{"formula": "monoclinic hafnium(IV) oxide", "case": "Cu_i–Ba_Hf pair, defect charge 0, electron spin 1/2, point symmetry ~C1", "xc": "DD-PBE0 on HSE06 geometries", "integrated spin density summed over all Ba sites [electrons]": 0.00, "integrated spin density summed over all Cu sites [electrons]": 0.62, "integrated spin density summed over all Hf sites [electrons]": -0.01, "integrated spin density summed over all O sites [electrons]": 0.39}